Calculated properties

NaSr2SiI (P4mm) | PET-OMat-S (machine-learned potential) | minimum optical phonon frequency ω_min at the Γ point (imaginary modes negative): 41.37 cm^-1
ordered Ge0.25Si0.75 (P3m1), -1.5% equibiaxial strain in (0001) | Tersoff (force field) | minimum optical phonon frequency ω_min at the Γ point (imaginary modes negative): 147.8 cm^-1
LiPdGa2 (Fm-3m), under an applied pressure of 15 GPa | DFT (r2SCAN) | minimum optical phonon frequency ω_min at the Γ point (imaginary modes negative): 186.1 cm^-1
GaS, two-dimensional (2D) nanosheet | RPBE | minimum optical phonon frequency ω_min at the Γ point (imaginary modes negative): 70.88 cm^-1
In2Ga4AlN7 (Imm2) | PET-OMat-S+D3(BJ) (machine-learned potential) | minimum optical phonon frequency ω_min at the Γ point (imaginary modes negative): 72.88 cm^-1
CaF2-type CoSi2 | PET-OMat-S (machine-learned potential) | minimum optical phonon frequency ω_min at the Γ point (imaginary modes negative): 319.1 cm^-1
hcp Sr (P6_3/mmc) | PBE+D3 | minimum optical phonon frequency ω_min at the Γ point (imaginary modes negative): 37.77 cm^-1
WGeSi (I4mm) | PET-OMat-S (machine-learned potential) | minimum optical phonon frequency ω_min at the Γ point (imaginary modes negative): 174.1 cm^-1
CdCl2-type CdBr2 | PBE+D3(BJ) | minimum optical phonon frequency ω_min at the Γ point (imaginary modes negative): 76.00 cm^-1 | orientationally averaged electronic relative permittivity εr,∞: 4.143 | isotropically averaged refractive index n(λ → ∞): 2.035 | refractive index difference ne − no: -0.172 [experiment: refractive index 2.027 (at 589 nm, middle principal value)]
L12 PdCu3 | CHGNet 0.3.0 (machine-learned potential) | minimum optical phonon frequency ω_min at the Γ point (imaginary modes negative): 105.1 cm^-1
TaN (P63/mmc) | DFT-PBEsol | minimum optical phonon frequency ω_min at the Γ point (imaginary modes negative): 121.4 cm^-1
ordered Mg0.25Cd0.25Zn0.5S (P3m1) | DFT-PBEsol | minimum optical phonon frequency ω_min at the Γ point (imaginary modes negative): 41.55 cm^-1 | orientationally averaged electronic relative permittivity εr,∞: 5.632
YPaO4 (I4_1/amd), +4.5% equibiaxial strain in (001) | r²SCAN+D3(BJ) | minimum optical phonon frequency ω_min at the Γ point (imaginary modes negative): 98.07 cm^-1 | orientationally averaged electronic relative permittivity εr,∞: 5.063 | isotropically averaged refractive index n(λ → ∞): 2.250 | refractive index difference ne − no: -0.009
portlandite (CaH2O2), +3% equibiaxial strain in (0001) | PBE+D3(BJ) | minimum optical phonon frequency ω_min at the Γ point (imaginary modes negative): 235.8 cm^-1 | orientationally averaged electronic relative permittivity εr,∞: 2.707 | isotropically averaged refractive index n(λ → ∞): 1.645 | refractive index difference ne − no: -0.084 [experiment: unstrained CaH2O2 (P-3m1): refractive index 1.574 (at 589 nm); unstrained CaH2O2 (portlandite, P-3m1): size of the birefringence 0.029 (optically negative)]
ordered Si0.5Ge0.5 (I-4m2), +3% [110] uniaxial strain, lateral dimensions fixed | GFN1-xTB (tight binding) | minimum optical phonon frequency ω_min at the Γ point (imaginary modes negative): 75.61 cm^-1
GaTe, sheet, +1.2% biaxial strain in its plane | DFT (LDA) | minimum optical phonon frequency ω_min at the Γ point (imaginary modes negative): 44.26 cm^-1
InSnPBr (R3m) | optB88-vdW | minimum optical phonon frequency ω_min at the Γ point (imaginary modes negative): 64.20 cm^-1
KNO3 (R3m) | DFT-PBE | minimum optical phonon frequency ω_min at the Γ point (imaginary modes negative): 68.93 cm^-1 | orientationally averaged electronic relative permittivity εr,∞: 2.133 | isotropically averaged refractive index n(λ → ∞): 1.460 | refractive index difference ne − no: -0.202 [experiment: KNO3 (Pnma): refractive index 1.335 (at 589 nm, lower of two listed indices); KNO3 (orthorhombic nitre, Pnma): size of the birefringence 0.17 (at 589 nm)]
PtS (P4_2/mmc) | DFT (r2SCAN) | minimum optical phonon frequency ω_min at the Γ point (imaginary modes negative): 108.8 cm^-1
Ta2O5 (Cmmm), under an applied pressure of 5 GPa | DFT-PBE | minimum optical phonon frequency ω_min at the Γ point (imaginary modes negative): -33.23 cm^-1
Sn2Cu (Fm-3m) | DFT-PBEsol | minimum optical phonon frequency ω_min at the Γ point (imaginary modes negative): 116.5 cm^-1
orthorhombic RuB2, +0.8% equibiaxial strain in (001) | DFT-PBEsol | minimum optical phonon frequency ω_min at the Γ point (imaginary modes negative): 136.0 cm^-1
Pb3MgO4 (P4/mmm) | SevenNet-0 (machine-learned potential) | minimum optical phonon frequency ω_min at the Γ point (imaginary modes negative): -178.2 cm^-1
SnPb3S4 (Cmmm), under an applied pressure of 4 GPa | DFT-PBEsol | minimum optical phonon frequency ω_min at the Γ point (imaginary modes negative): 42.16 cm^-1